First-principles data

According to r2SCAN, N6 Sc8 Zr1 (R-3) has a mass that the first step takes up as Cu of 4.0 %.